| formula | symmetry | system | theory | theoretical widest gap near the Fermi level [eV] | theoretical gap between filled and empty levels [eV] |
|---|---|---|---|---|---|
| potassium uranate | I4/mmm | vanadium dopant on a U site, substituted fraction x = 1/5 | r2SCAN | 1.986 | 0.053 |
| GaAl6As7 | I-4m2 | neutral As vacancy (V_As) (site 2 of 4), supercell size: 28 atoms | HSE06 | 0.873 | 0.000 |